{"compound": "h-BN", "space_group": "#194", "system": "interstitial Ti atom (Ti_i)", "method": "DD-RSH-CAM", "remark": "a lower state may be missing; this method missed its lab check on levels", "ZPL (e⁻ capture at q = +2) [eV]": 4.19, "reorganization energy for electron capture by the q = +2 defect [eV]": 0.38, "mean phonon energy ħω for electron capture at q = +2 [meV]": 127, "lower limit of the Huang-Rhys parameter for electron capture at q = +2": 3.0, "classical ΔEb for nonradiative electron capture at charge +2 [eV]": 9.49, "peak photon energy emitted if electron capture by the +2 charge state is radiative [eV]": 3.80}